Computed values

Cl₂ on p(2×2)-O/Ir(111), 0.25 ML O in fcc hollows, 0.98 intact molecules per nm² by RPBE (remark: at best metastable, as a reacted form is lower in r2SCAN+rVV10) -> shortest Cl-Ir bond length between adsorbate and surface 2.34 angstrom